Simulation summary

| Compound | Symmetry | Case | measured | Method | Remark | Result |
|---|---|---|---|---|---|---|
| AlGa₃Zn₂O₈ | R3̄m | under +5.4% shear between [11̄00] and [0001] | - | r2SCAN | doubtful | harmonic average of the effective mass of holes over crystal directions 1.421 m_0 |
| Na2PbHfSe4 | P2/m | - | - | PBEsol | - | average volume per atom 25 Å^3/atom |
| Mn3Pt5 | P2/m | -0.5% biaxial strain in the (001) plane | - | r2SCAN | - | net magnetic moment μ 0.0 μB/atom |
| C4H6N2S2Sn | Pmmn | at 3 GPa | - | revM11 | - | theoretical direct band gap 10.24 eV |
| C₆Al₂Cl₁₀N₂S₄ | P1̄ | 0.5 GPa | - | HSE06+D3 | - | average electron effective mass 2.45 m_0 |
| SnCoTl₂Te₄ | I4̄2m | - | - | PBEsol | - | average volume per atom 29 Å^3/atom |
| Ni₃PdTi₂HfP₄ | Pm | biaxial ε∥ = +2%, (001) plane | - | r2SCAN | - | average volume per atom 15 Å^3/atom |
| C₆H₁₀INO₂ | P1̄ | 4 GPa | - | rVV10 | - | harmonic average of the effective mass of holes over crystal directions 2.279 m_0 |
| CdRbSbCl₆ | P312 | biaxial ε∥ = -1.2%, (0001) plane | - | HSE06 | - | theoretical electronic band gap 4.4 eV |
| InAgSe₂ | P4₂/m | - | InAgSe2 (chalcopyrite, I-42d): bulk modulus = 42 GPa | SevenNet-0 (machine-learned potential) | - | bulk modulus B 5 GPa |
| Pt₉Ca₂Sr | R3̄m | - | - | MACE-MPA-0 (machine-learned potential) | - | average volume per atom 19 Å^3/atom |
| AlMn₃V₂ | Cmmm | - | - | r2SCAN | doubtful | average volume per atom 14 Å^3/atom |
| Sc5OsPd4 | P4/mmm | - | - | PBEsol | - | average volume per atom 17 Å^3/atom |
| Ti₆CuCo₅ | Cmmm | biaxial ε∥ = +1%, (100) plane | - | EAM (force field) | - | ΔE vs. the undeformed cell 1.981 meV per atom; mean biaxial stress (tension positive) 2.176 GPa |
| Ru₂V₃ | P4/mmm | - | - | SevenNet-0 (machine-learned potential) | - | E_form -0.3 eV per atom |
| Sn₃V₂S₆Se₄ | P3m1 | - | - | HSE06 | - | net magnetic moment μ 0.1 μB/atom |